Formula & Space group & Method & Hole mass (harmonic mean over directions) [m_e] \\
\hline
CsRbCaBr4 & I4mm & DFT (LDA) & 1.963 \\